DFT results

1. single Zn atom adsorbed on Ir(111): r2SCAN+rVV10 closest Ir separation at the diffusion saddle point (lowest-barrier hop) 2.45 Å, adatom z coordinate at the saddle point of the easiest hop, with the clean surface's topmost atom at z = 0 2.01 Å, q_Bader at the saddle point of the easiest hop 0.45 e, absolute Hirshfeld spin moment of the adatom at the saddle point of the easiest hop 0.00 μ_B